Relaxed structures from a DFT study of the step Sn-O-H* + HfCl4 → Sn-O-HfCl3* + HCl (earlier: SnCl4 binds at O-H and loses Cl as HCl, then H2O replaces the grafted group's Cl with OH, releasing HCl (three times)) on α-cristobalite SiO2(101) with 4.9 single silanols per nm²

They can include metastable forms, forms that only their symmetry keeps from distorting, and reference structures, such as a clean host or a free molecule. Many lattices were held, and may come from another functional. Learned potentials proposed many of the starting structures, and made any amorphous part.

A slab (18 H, 67 O, 32 Si and 1 Sn atoms), relaxed in r2SCAN+rVV10 with the first 40 atoms held:
118
Lattice="12.8567 0 0 -2.0524 12.6918 0 0 0 21" pbc="T T F"
H 7.08 2.814 4.75
H 3.353 5.987 4.75
H -0.375 9.16 4.75
H 8.755 12.333 4.75
H 1.73 0.184 5.224
H 10.859 3.357 5.224
H 7.132 6.53 5.224
H 3.405 9.703 5.224
O 5.86 1.102 6.082
Si 6.589 2.542 6.105
O 2.133 4.275 6.082
Si 2.862 5.715 6.105
O 11.262 7.448 6.082
Si -0.866 8.888 6.105
O 7.535 10.621 6.082
Si 8.264 12.061 6.105
O 9.267 0.518 6.524
O 5.539 3.691 6.524
O 1.812 6.864 6.524
O 10.941 10.037 6.524
Si 2.254 0.295 6.593
O 0 2.816 6.648
Si 11.383 3.467 6.593
O 9.129 5.989 6.648
Si 7.656 6.64 6.593
O 5.402 9.162 6.648
Si 3.929 9.813 6.593
O 1.675 12.335 6.648
O 2.383 1.84 7.04
O 11.512 5.013 7.04
O 7.785 8.186 7.04
O 4.058 11.358 7.04
Si 5.232 0.017 7.095
Si 1.505 3.19 7.095
Si 10.634 6.363 7.095
Si 6.907 9.536 7.095
O 7.806 2.577 7.164
O 4.078 5.75 7.164
O 0.351 8.923 7.164
O 9.481 12.096 7.164
Si 9.109 1.721 7.599
O 10.408 2.678 7.617
Si 5.377 4.892 7.604
O 6.681 5.848 7.617
Si 1.649 8.064 7.601
O 2.953 9.02 7.617
Si 10.781 11.237 7.6
O -0.773 12.194 7.616
O 5.245 0.658 8.58
O 1.543 3.843 8.567
O 10.641 7.006 8.575
O 6.926 10.163 8.584
O 8.943 1.131 9.098
O 5.181 4.308 9.097
O 1.436 7.476 9.089
O 10.582 10.656 9.092
Si 4.586 0.411 10.03
O 0.117 2.16 9.974
Si 0.884 3.586 10.012
O 9.214 5.362 10.032
Si 10.001 6.778 10.039
O 5.495 8.495 10.035
Si 6.3 9.895 10.042
O 1.799 11.664 10.017
O 3.577 1.605 10.41
O -0.147 4.78 10.351
O 8.994 7.989 10.394
O 5.275 11.109 10.396
Si 9.465 1.369 10.614
Si 5.691 4.506 10.623
Si 1.953 7.656 10.612
Si -1.741 10.86 10.609
O 7.159 3.865 10.822
O 3.421 7.013 10.795
O -0.278 10.204 10.789
O 10.926 0.741 10.874
O 9.563 2.931 10.979
O 5.821 6.069 11.005
O 2.107 9.219 11.001
O -1.591 12.427 10.971
O 5.788 0.443 11.133
Si 12.482 1.108 11.111
O 2.045 3.61 11.136
Si 8.687 4.285 11.127
O 11.187 6.786 11.137
Si 4.948 7.421 11.133
Si 1.255 10.591 11.117
O 7.458 9.947 11.164
Si 5.078 12.311 11.44
Si 3.358 2.758 11.542
Si -0.367 5.903 11.502
O 8.406 0.584 11.575
O 4.657 3.725 11.592
O 0.918 6.887 11.589
Si 8.807 9.119 11.55
O 10.07 10.123 11.592
O -0.143 1.777 12.579
O 8.8 4.889 12.626
O 5.188 8.015 12.616
O 1.437 11.233 12.578
H 0.765 1.742 12.916
O -0.705 5.187 12.922
O 4.747 11.66 12.946
O 3.001 2.122 12.984
H 9.681 5.105 12.956
O 8.664 8.483 13.028
H -0.37 4.293 13.06
H 4.527 8.543 13.109
H 7.891 7.934 13.193
H 5.281 10.901 13.225
H 3.677 1.596 13.465
H 5.763 0.958 14.041
Sn 2.677 11.348 14.074
O 3.708 9.648 14.206
O 4.897 0.62 14.293
H 3.392 9.174 14.986
O 1.704 10.966 15.731
H 1.372 11.764 16.155

A slab (18 H, 67 O, 32 Si and 1 Sn atoms), relaxed in rev-vdW-DF2 with the first 40 atoms held:
118
Lattice="12.8567 0 0 -2.0524 12.6918 0 0 0 21" pbc="T T F"
H 7.08 2.814 4.75
H 3.353 5.987 4.75
H -0.375 9.16 4.75
H 8.755 12.333 4.75
H 1.73 0.184 5.224
H 10.859 3.357 5.224
H 7.132 6.53 5.224
H 3.405 9.703 5.224
O 5.86 1.102 6.082
Si 6.589 2.542 6.105
O 2.133 4.275 6.082
Si 2.862 5.715 6.105
O 11.262 7.448 6.082
Si -0.866 8.888 6.105
O 7.535 10.621 6.082
Si 8.264 12.061 6.105
O 9.267 0.518 6.524
O 5.539 3.691 6.524
O 1.812 6.864 6.524
O 10.941 10.037 6.524
Si 2.254 0.295 6.593
O 0 2.816 6.648
Si 11.383 3.467 6.593
O 9.129 5.989 6.648
Si 7.656 6.64 6.593
O 5.402 9.162 6.648
Si 3.929 9.813 6.593
O 1.675 12.335 6.648
O 2.383 1.84 7.04
O 11.512 5.013 7.04
O 7.785 8.186 7.04
O 4.058 11.358 7.04
Si 5.232 0.017 7.095
Si 1.505 3.19 7.095
Si 10.634 6.363 7.095
Si 6.907 9.536 7.095
O 7.806 2.577 7.164
O 4.078 5.75 7.164
O 0.351 8.923 7.164
O 9.481 12.096 7.164
Si 9.11 1.716 7.62
O 10.418 2.679 7.648
Si 5.378 4.887 7.625
O 6.69 5.848 7.648
Si 1.65 8.059 7.623
O 2.962 9.021 7.649
Si 10.781 11.233 7.621
O -0.763 12.193 7.648
O 5.247 0.666 8.593
O 1.547 3.854 8.578
O 10.64 7.019 8.587
O 6.929 10.172 8.596
O 8.935 1.111 9.125
O 5.169 4.286 9.124
O 1.428 7.459 9.12
O 10.559 10.642 9.119
O 0.126 2.141 9.991
Si 0.88 3.589 10.03
O 1.806 11.643 10.035
Si 4.58 0.411 10.051
O 9.215 5.349 10.053
Si 9.993 6.784 10.06
O 5.497 8.481 10.059
Si 6.293 9.901 10.063
O 3.544 1.6 10.429
O -0.178 4.778 10.364
O 8.962 7.993 10.417
O 5.243 11.113 10.41
Si 9.486 1.345 10.646
Si -1.732 10.833 10.64
Si 5.707 4.476 10.656
Si 1.967 7.627 10.651
O 7.177 3.804 10.842
O 3.438 6.956 10.825
O -0.268 10.139 10.787
O 10.946 0.683 10.899
O 9.621 2.917 11.014
O 5.872 6.048 11.042
O -1.538 12.406 11.014
Si 12.505 1.085 11.149
O 2.152 9.198 11.052
Si 1.262 10.563 11.145
O 5.777 0.466 11.179
O 2.039 3.639 11.173
Si 8.706 4.262 11.164
O 11.181 6.815 11.174
Si 4.969 7.395 11.173
O 7.447 9.979 11.208
Si -0.384 5.896 11.541
Si 5.069 12.313 11.481
O 8.417 0.577 11.629
Si 3.345 2.753 11.584
O 4.669 3.705 11.649
O 0.926 6.865 11.649
Si 8.79 9.118 11.598
O 10.079 10.11 11.652
O -0.133 1.768 12.627
O 1.394 11.221 12.619
O 8.801 4.864 12.678
O 5.211 7.986 12.671
H 0.786 1.731 12.971
O 2.963 2.111 13.032
H 9.693 5.066 13.02
O -0.751 5.163 12.962
O 4.737 11.657 12.999
H -0.415 4.257 13.094
O 8.628 8.475 13.085
H 7.816 7.964 13.249
H 4.537 8.519 13.165
H 5.299 10.911 13.293
H 3.643 1.577 13.525
H 5.734 0.929 14.142
Sn 2.633 11.309 14.136
O 3.698 9.608 14.268
O 4.848 0.599 14.379
H 3.381 9.133 15.06
O 1.638 10.903 15.795
H 1.323 11.716 16.23

A slab (18 H, 67 O, 32 Si and 1 Sn atoms), relaxed in PBEsol with the first 40 atoms held:
118
Lattice="12.8567 0 0 -2.0524 12.6918 0 0 0 21" pbc="T T F"
H 7.08 2.814 4.75
H 3.353 5.987 4.75
H -0.375 9.16 4.75
H 8.755 12.333 4.75
H 1.73 0.184 5.224
H 10.859 3.357 5.224
H 7.132 6.53 5.224
H 3.405 9.703 5.224
O 5.86 1.102 6.082
Si 6.589 2.542 6.105
O 2.133 4.275 6.082
Si 2.862 5.715 6.105
O 11.262 7.448 6.082
Si -0.866 8.888 6.105
O 7.535 10.621 6.082
Si 8.264 12.061 6.105
O 9.267 0.518 6.524
O 5.539 3.691 6.524
O 1.812 6.864 6.524
O 10.941 10.037 6.524
Si 2.254 0.295 6.593
O 0 2.816 6.648
Si 11.383 3.467 6.593
O 9.129 5.989 6.648
Si 7.656 6.64 6.593
O 5.402 9.162 6.648
Si 3.929 9.813 6.593
O 1.675 12.335 6.648
O 2.383 1.84 7.04
O 11.512 5.013 7.04
O 7.785 8.186 7.04
O 4.058 11.358 7.04
Si 5.232 0.017 7.095
Si 1.505 3.19 7.095
Si 10.634 6.363 7.095
Si 6.907 9.536 7.095
O 7.806 2.577 7.164
O 4.078 5.75 7.164
O 0.351 8.923 7.164
O 9.481 12.096 7.164
Si 9.113 1.719 7.614
O 10.415 2.681 7.636
Si 5.38 4.89 7.621
O 6.687 5.85 7.635
Si 1.651 8.061 7.617
O 2.959 9.022 7.637
Si 10.783 11.236 7.615
O -0.764 12.193 7.636
O 5.24 0.649 8.595
O 1.552 3.847 8.574
O 10.636 7.004 8.588
O 6.91 10.154 8.601
O 8.96 1.125 9.123
O 5.194 4.311 9.128
O 1.435 7.476 9.116
O 10.573 10.668 9.12
O 0.122 2.148 9.983
Si 0.884 3.586 10.023
Si 4.587 0.414 10.058
O 9.182 5.375 10.063
Si 9.993 6.785 10.061
O 5.476 8.501 10.099
Si 6.293 9.9 10.077
O 1.813 11.653 10.082
O -0.167 4.777 10.347
O 3.56 1.607 10.426
O 8.992 8.012 10.417
O 5.266 11.124 10.438
Si 9.485 1.379 10.647
Si -1.741 10.867 10.644
Si 5.693 4.506 10.671
Si 1.948 7.639 10.653
O 3.417 6.984 10.844
O -0.28 10.183 10.812
O 10.943 0.743 10.947
O 7.16 3.853 10.902
O 9.592 2.949 11.002
O -1.563 12.433 11.03
O 5.834 6.071 11.07
O 2.115 9.203 11.067
O 5.793 0.486 11.167
Si 12.507 1.123 11.165
O 2.039 3.634 11.162
Si 8.695 4.295 11.185
O 11.179 6.793 11.171
Si 4.941 7.419 11.209
O 7.457 9.974 11.203
Si 1.25 10.575 11.176
Si -0.384 5.88 11.528
Si 5.081 12.338 11.482
O 8.421 0.605 11.623
Si 3.343 2.755 11.576
O 4.652 3.719 11.642
O 0.91 6.863 11.636
Si 8.804 9.13 11.594
O 10.074 10.138 11.648
O -0.081 1.824 12.622
O 8.853 4.883 12.694
O 5.177 7.989 12.708
O 1.386 11.198 12.662
H 0.858 1.805 12.921
O -0.745 5.131 12.938
O 2.953 2.113 13.016
H -0.432 4.21 13.031
H 9.768 5.066 12.99
O 4.735 11.724 13.012
O 8.65 8.496 13.081
H 7.842 7.977 13.242
H 4.538 8.584 13.189
H 5.246 10.944 13.316
H 3.626 1.554 13.508
H 5.666 0.997 14.086
Sn 2.675 11.347 14.113
O 3.785 9.679 14.232
O 4.791 0.638 14.32
H 3.517 9.227 15.055
O 1.811 10.915 15.822
H 1.483 11.719 16.265

A slab (3 Cl, 17 H, 1 Hf, 67 O, 32 Si and 1 Sn atoms), relaxed in r2SCAN+rVV10 with the first 40 atoms held:
121
Lattice="12.8567 0 0 -2.0524 12.6918 0 0 0 23" pbc="T T F"
H 7.08 2.814 4.75
H 3.353 5.987 4.75
H -0.375 9.16 4.75
H 8.755 12.333 4.75
H 1.73 0.184 5.224
H 10.859 3.357 5.224
H 7.132 6.53 5.224
H 3.405 9.703 5.224
O 5.86 1.102 6.082
Si 6.589 2.542 6.105
O 2.133 4.275 6.082
Si 2.862 5.715 6.105
O 11.262 7.448 6.082
Si -0.866 8.888 6.105
O 7.535 10.621 6.082
Si 8.264 12.061 6.105
O 9.267 0.518 6.523
O 5.539 3.691 6.523
O 1.812 6.864 6.523
O 10.941 10.037 6.523
Si 2.254 0.295 6.593
O 0 2.816 6.648
Si 11.383 3.467 6.593
O 9.129 5.989 6.648
Si 7.656 6.64 6.593
O 5.402 9.162 6.648
Si 3.929 9.813 6.593
O 1.675 12.335 6.648
O 2.383 1.84 7.04
O 11.512 5.013 7.04
O 7.785 8.186 7.04
O 4.058 11.358 7.04
Si 5.232 0.017 7.095
Si 1.505 3.19 7.095
Si 10.634 6.363 7.095
Si 6.907 9.536 7.095
O 7.806 2.577 7.164
O 4.078 5.75 7.164
O 0.351 8.923 7.164
O 9.481 12.096 7.164
Si 9.105 1.718 7.604
O 10.409 2.671 7.619
Si 5.379 4.894 7.607
O 6.684 5.846 7.616
Si 1.648 8.066 7.593
O 2.955 9.019 7.618
Si 10.778 11.236 7.597
O -0.774 12.191 7.616
O 5.267 0.666 8.577
O 1.507 3.808 8.59
O 10.653 6.998 8.577
O 6.986 10.17 8.575
O 8.9 1.13 9.101
O 5.187 4.351 9.118
O 1.423 7.484 9.08
O 10.564 10.633 9.076
O 5.614 8.405 9.939
O 1.776 11.643 9.908
Si 4.594 0.374 10.011
O 9.322 5.262 10.019
Si 10.05 6.712 10.044
Si 6.367 9.833 10.017
O 0.115 2.132 10.057
Si 0.895 3.551 10.064
O 3.605 1.562 10.435
O 8.992 7.875 10.425
O 5.288 11.001 10.354
O -0.115 4.75 10.452
Si 9.432 1.287 10.625
Si 5.704 4.51 10.648
Si 1.982 7.671 10.583
Si 11.104 10.82 10.589
O 3.453 7.024 10.706
O -0.279 10.168 10.733
O 10.895 0.646 10.806
O 7.186 3.898 10.811
O 2.136 9.237 10.976
Si 1.245 10.589 11.026
O -1.607 12.38 10.968
O 5.777 0.313 11.135
Si 12.432 1.042 11.136
O 9.526 2.833 11.063
Si 8.728 4.238 11.132
O 5.799 6.056 11.122
O 11.238 6.765 11.132
Si 4.968 7.438 11.073
O 2.087 3.56 11.154
O 7.499 9.875 11.163
Si 5.067 12.176 11.419
O 8.383 0.459 11.574
Si 3.399 2.717 11.568
O 4.701 3.677 11.598
Si -0.301 5.922 11.555
O 0.971 6.925 11.589
Si 8.837 9.031 11.559
O 10.089 10.051 11.575
O 5.102 8.319 12.436
O 1.43 11.292 12.468
O 12.515 1.614 12.644
O 8.864 4.907 12.608
H 5.066 10.473 12.928
O 4.712 11.386 12.873
H 0.515 1.889 12.991
O 3.074 2.092 13.019
H 9.748 4.919 12.996
O -0.543 5.243 13.005
O 8.719 8.405 13.042
H 8.321 7.534 13.13
H 4.564 8.092 13.21
H 3.743 1.587 13.51
H -0.304 5.782 13.772
Sn 2.71 11.216 13.919
Cl 3.062 6.441 14.45
O 3.482 9.492 14.418
O 4.874 0.396 14.468
H 5.758 0.692 14.712
Cl -0.128 7.83 15.006
O 1.357 10.442 15.297
H 0.415 10.647 15.282
Hf 2.156 8.412 15.413
Cl 2.707 8.317 17.662

A slab (3 Cl, 17 H, 1 Hf, 67 O, 32 Si and 1 Sn atoms), relaxed in rev-vdW-DF2 with the first 40 atoms held:
121
Lattice="12.8567 0 0 -2.0524 12.6918 0 0 0 23" pbc="T T F"
H 7.08 2.814 4.75
H 3.353 5.987 4.75
H -0.375 9.16 4.75
H 8.755 12.333 4.75
H 1.73 0.184 5.224
H 10.859 3.357 5.224
H 7.132 6.53 5.224
H 3.405 9.703 5.224
O 5.86 1.102 6.082
Si 6.589 2.542 6.105
O 2.133 4.275 6.082
Si 2.862 5.715 6.105
O 11.262 7.448 6.082
Si -0.866 8.888 6.105
O 7.535 10.621 6.082
Si 8.264 12.061 6.105
O 9.267 0.518 6.523
O 5.539 3.691 6.523
O 1.812 6.864 6.523
O 10.941 10.037 6.523
Si 2.254 0.295 6.593
O 0 2.816 6.648
Si 11.383 3.467 6.593
O 9.129 5.989 6.648
Si 7.656 6.64 6.593
O 5.402 9.162 6.648
Si 3.929 9.813 6.593
O 1.675 12.335 6.648
O 2.383 1.84 7.04
O 11.512 5.013 7.04
O 7.785 8.186 7.04
O 4.058 11.358 7.04
Si 5.232 0.017 7.095
Si 1.505 3.19 7.095
Si 10.634 6.363 7.095
Si 6.907 9.536 7.095
O 7.806 2.577 7.164
O 4.078 5.75 7.164
O 0.351 8.923 7.164
O 9.481 12.096 7.164
Si 9.106 1.713 7.626
Si 5.38 4.889 7.63
O 6.693 5.847 7.648
Si 1.649 8.061 7.616
O 2.964 9.019 7.649
Si 10.779 11.231 7.618
O -0.764 12.191 7.647
O 10.418 2.673 7.65
O 5.265 0.673 8.592
O 1.506 3.823 8.599
O 10.654 7.014 8.585
O 6.99 10.179 8.587
O 8.892 1.114 9.13
O 5.177 4.334 9.149
O 1.409 7.468 9.11
O 10.545 10.615 9.103
O 1.776 11.631 9.942
Si 4.584 0.382 10.036
O 9.318 5.256 10.036
O 5.605 8.403 9.965
Si 6.357 9.846 10.037
O 0.118 2.12 10.075
Si 0.883 3.56 10.081
Si 10.037 6.725 10.058
O 8.955 7.885 10.433
O 5.256 11.016 10.361
O 3.57 1.571 10.452
O -0.158 4.753 10.465
Si 1.987 7.648 10.622
Si -1.746 10.796 10.622
Si 9.446 1.268 10.662
Si 5.714 4.492 10.688
O 3.46 6.97 10.737
O -0.273 10.107 10.749
O 10.911 0.598 10.839
O 7.198 3.85 10.846
O 2.173 9.221 11.027
O -1.557 12.364 11.002
O 9.576 2.824 11.102
Si 4.975 7.424 11.114
Si 1.25 10.567 11.069
O 5.765 0.347 11.182
Si 12.453 1.023 11.174
O 2.075 3.603 11.188
Si 8.745 4.225 11.17
O 5.841 6.047 11.168
O 11.225 6.807 11.163
O 7.481 9.907 11.208
Si 5.051 12.178 11.462
O 8.388 0.455 11.633
Si 3.377 2.724 11.608
Si -0.328 5.923 11.593
Si 8.816 9.029 11.6
O 10.088 10.046 11.633
O 4.704 3.67 11.662
O 0.973 6.908 11.652
O 5.089 8.314 12.49
O 1.39 11.276 12.529
O 12.536 1.599 12.695
O 8.882 4.906 12.657
O 4.694 11.367 12.917
H 9.778 4.897 13.047
O -0.608 5.228 13.045
H 5.042 10.438 12.956
H 0.556 1.836 13.051
O 3.02 2.089 13.063
H 8.353 7.466 13.149
O 8.685 8.379 13.085
H 4.572 8.045 13.278
H 3.694 1.581 13.568
H -0.376 5.771 13.826
Sn 2.669 11.197 14.005
O 4.82 0.399 14.548
O 3.466 9.477 14.53
Cl 3.093 6.417 14.574
H 5.718 0.691 14.787
Cl -0.144 7.76 15.12
H 0.344 10.593 15.34
O 1.299 10.405 15.386
Hf 2.139 8.377 15.528
Cl 2.679 8.299 17.788

A slab (3 Cl, 17 H, 1 Hf, 67 O, 32 Si and 1 Sn atoms), relaxed in PBEsol with the first 40 atoms held:
121
Lattice="12.8567 0 0 -2.0524 12.6918 0 0 0 23" pbc="T T F"
H 7.08 2.814 4.75
H 3.353 5.987 4.75
H -0.375 9.16 4.75
H 8.755 12.333 4.75
H 1.73 0.184 5.224
H 10.859 3.357 5.224
H 7.132 6.53 5.224
H 3.405 9.703 5.224
O 5.86 1.102 6.082
Si 6.589 2.542 6.105
O 2.133 4.275 6.082
Si 2.862 5.715 6.105
O 11.262 7.448 6.082
Si -0.866 8.888 6.105
O 7.535 10.621 6.082
Si 8.264 12.061 6.105
O 9.267 0.518 6.523
O 5.539 3.691 6.523
O 1.812 6.864 6.523
O 10.941 10.037 6.523
Si 2.254 0.295 6.593
O 0 2.816 6.648
Si 11.383 3.467 6.593
O 9.129 5.989 6.648
Si 7.656 6.64 6.593
O 5.402 9.162 6.648
Si 3.929 9.813 6.593
O 1.675 12.335 6.648
O 2.383 1.84 7.04
O 11.512 5.013 7.04
O 7.785 8.186 7.04
O 4.058 11.358 7.04
Si 5.232 0.017 7.095
Si 1.505 3.19 7.095
Si 10.634 6.363 7.095
Si 6.907 9.536 7.095
O 7.806 2.577 7.164
O 4.078 5.75 7.164
O 0.351 8.923 7.164
O 9.481 12.096 7.164
Si 9.109 1.716 7.623
O 10.416 2.674 7.638
Si 5.382 4.893 7.626
O 6.691 5.849 7.635
Si 1.649 8.064 7.607
O 2.961 9.019 7.638
Si 10.781 11.234 7.612
O -0.767 12.193 7.636
O 5.259 0.66 8.591
O 1.49 3.809 8.603
O 10.665 7.006 8.581
O 6.982 10.158 8.592
O 8.917 1.147 9.141
O 1.409 7.48 9.101
O 10.562 10.629 9.099
O 5.202 4.367 9.156
Si 4.586 0.386 10.039
O 9.315 5.259 10.019
Si 10.04 6.718 10.045
O 5.567 8.431 9.997
Si 6.358 9.847 10.049
O 1.757 11.652 9.966
O 0.104 2.131 10.1
Si 0.883 3.558 10.091
O 3.592 1.587 10.447
O 8.966 7.884 10.403
O 5.287 11.037 10.37
O -0.141 4.756 10.492
Si 1.97 7.67 10.613
Si 11.096 10.812 10.626
Si 9.429 1.305 10.685
Si 5.699 4.536 10.704
O 3.435 6.995 10.745
O -0.286 10.146 10.788
O 10.893 0.658 10.909
O 7.187 3.927 10.906
O 2.149 9.238 11.011
O -1.602 12.374 11.015
O 9.53 2.855 11.14
Si 4.938 7.459 11.143
Si 1.241 10.585 11.087
O 5.768 0.352 11.172
Si 12.445 1.048 11.21
O 2.083 3.599 11.182
Si 8.741 4.274 11.189
O 5.795 6.082 11.2
O 11.219 6.796 11.154
O 7.487 9.886 11.21
Si 5.05 12.19 11.467
O 8.372 0.479 11.639
Si 3.385 2.729 11.604
Si -0.327 5.938 11.597
O 0.959 6.935 11.644
Si 8.82 9.007 11.582
O 10.075 10.039 11.617
O 4.694 3.693 11.656
O 5.021 8.343 12.52
O 8.943 4.998 12.646
O 1.411 11.264 12.553
O -0.261 1.613 12.724
O 4.666 11.381 12.908
H 0.643 1.821 13.035
H 9.855 4.973 13.002
O 8.678 8.32 13.044
H 4.997 10.443 12.966
O 3.026 2.094 13.052
O -0.614 5.299 13.069
H 8.552 7.352 13.059
H 4.656 7.947 13.347
H 3.684 1.554 13.555
H -0.296 5.825 13.834
Sn 2.682 11.22 14.017
O 4.713 0.426 14.506
O 3.633 9.669 14.722
Cl 3.586 6.618 14.865
H 5.494 0.732 15
H 0.353 10.367 15.221
O 1.319 10.328 15.343
Cl 0.231 7.529 15.36
Hf 2.396 8.486 15.717
Cl 2.875 8.605 17.974
